DFT results

tetragonal HgSnAs2 (I-42d) by r2SCAN+rVV10 => ρ 6.93 g/cm3, energy relative to the most stable decomposition products 18 meV atom⁻¹, atomization energy per atom 2.62 eV per atom, DOS at the Fermi level 0.01 per eV per atom
hexagonal Zr7Co3 (P6_3mc) by r2SCAN => ρ 7.05 g/cm3, energy relative to the most stable decomposition products 29 meV atom⁻¹, atomization energy per atom 5.56 eV per atom, DOS at the Fermi level 0.87 per eV per atom
rhombohedral NiPdO2 (R-3m) by r2SCAN => ρ 7.67 g/cm3, energy relative to the most stable decomposition products -20 meV atom⁻¹, atomization energy per atom 4.51 eV per atom, DOS at the Fermi level 0.39 per eV per atom
hexagonal CaC12 (P6/mmm) by r2SCAN+rVV10 => ρ 2.48 g/cm3, energy relative to the most stable decomposition products 28 meV atom⁻¹, atomization energy per atom 7.32 eV per atom, DOS at the Fermi level 0.19 per eV per atom
B3 magnesium sulphide by r2SCAN => ρ 2.07 g/cm3, energy relative to the most stable decomposition products 29 meV atom⁻¹, atomization energy per atom 3.97 eV per atom [measured: MgS (Fm-3m): density = 2.68 g/cm³ (pycnometry), cohesive energy = 4 eV per atom (from formation heats)]
tetragonal Pb2GeO4 (lead orthogermanate) (P4_2/mbc) by r2SCAN+rVV10 => ρ 8.51 g/cm3, energy relative to the most stable decomposition products 31 meV atom⁻¹, atomization energy per atom 4.61 eV per atom
orthorhombic Y6Fe2In (Immm) by r2SCAN+rVV10 => ρ 5.37 g/cm3, energy relative to the most stable decomposition products 46 meV atom⁻¹, atomization energy per atom 4.42 eV per atom, DOS at the Fermi level 0.74 per eV per atom
hexagonal CsMgI3 (cesium magnesium iodide) (P6_3/mmc) by r2SCAN+rVV10 => ρ 4.46 g/cm3, energy relative to the most stable decomposition products -17 meV atom⁻¹, atomization energy per atom 2.87 eV per atom
ZrNbN (P4/nmm) by PBEsol => ρ 7.76 g/cm3, energy relative to the most stable decomposition products 48 meV atom⁻¹, DOS at the Fermi level 0.48 per eV per atom
cubic WGe63 (P-43m) by r2SCAN => ρ 5.39 g/cm3, energy relative to the most stable decomposition products 53 meV atom⁻¹, atomization energy per atom 3.89 eV per atom, DOS at the Fermi level 0.00 per eV per atom
orthorhombic SrLuCuS3 (Cmcm) by r2SCAN => ρ 5.55 g/cm3, energy relative to the most stable decomposition products -46 meV atom⁻¹, atomization energy per atom 5.07 eV per atom
orthorhombic CuAlTeSe (I2_12_12_1) by r2SCAN+rVV10 => ρ 5.11 g/cm3, energy relative to the most stable decomposition products 26 meV atom⁻¹, atomization energy per atom 3.81 eV per atom
monoclinic ZnZr6N3 (P2_1/m) by r2SCAN => ρ 6.80 g/cm3, energy relative to the most stable decomposition products 75 meV atom⁻¹, atomization energy per atom 6.23 eV per atom, DOS at the Fermi level 0.44 per eV per atom
Hf7ZrO16 (P1) by r2SCAN+rVV10 => ρ 9.98 g/cm3, energy relative to the most stable decomposition products 14 meV atom⁻¹, atomization energy per atom 7.94 eV per atom
orthorhombic Rb2CuVS4 (Fddd) by r2SCAN => ρ 3.19 g/cm3, energy relative to the most stable decomposition products -24 meV atom⁻¹, atomization energy per atom 3.95 eV per atom
triclinic Li4Ti2V3O10 (P-1) by r2SCAN+U => ρ 3.97 g/cm3, energy relative to the most stable decomposition products 29 meV atom⁻¹